Computed values

Within r2SCAN+rVV10, a Cl atom (in Cl5W; bonded to W, and to Ir of the surface; one of 2 alike) of reacted WCl6 (split into Cl5W (on Ir and O) and Cl (on Ir)) on O-covered Ir(111) (0.25 ML, fcc sites, 2×2) (areal coverage of 0.98 per square nanometer) (remark: other products may be lower) is found to have a bond distance R(Cl–W) of 2.51 Å, a Cl–Ir(surf) bond length of 2.43 Å and a vertical distance above the highest heavy atom of the adsorbate-free surface of 1.2 Å.
A Cl atom (in Cl5W; bonded to W, and to 2 Rh of the surface) of reacted WCl6 (split into Cl5W (on Rh) and Cl (on Rh)) on bare Rh(111) slab (areal coverage of 1.01 per square nanometer) was studied in r2SCAN+rVV10 (remark: other products may be lower), where its bond distance R(Cl–W) equals 2.60 Å, its shortest Cl–Rh bond length to the surface equals 2.46 Å, its maximum Cl–Rh bond distance to the substrate equals 2.57 Å and its vertical distance above the highest heavy atom of the adsorbate-free surface equals 2.1 Å.
A Cl atom (in Cl2OW; bonded to W; one of 2 alike) of reacted WOCl4 (split into Cl2OW (on Si) and 2 × Cl (on Si)) on clean Si(100)-p(2×2) surface with asymmetric dimers (areal coverage of 0.85 per square nanometer) was studied in r2SCAN+rVV10 (remark: other products may be lower), where its bond distance R(Cl–W) equals 2.23 Å and its vertical distance above the highest heavy atom of the adsorbate-free surface equals 3.3 Å.
Within r2SCAN+rVV10, a Cl atom (in Cl4W; bonded to W; one of 2 alike) of reacted WCl6 (split into Cl4W (on Ni and Si) and 2 × Cl (on Si)) on bare NiSi(010), in the setting Pnma, whose b is the shortest axis (coverage 0.89 per nm²) (remark: the thin slab distorts; the surface is metastable, as it has a lower form; other products may be lower) is found to have a bond distance R(Cl–W) of 2.32 Å and a vertical distance above the highest heavy atom of the adsorbate-free surface of 2.8 Å.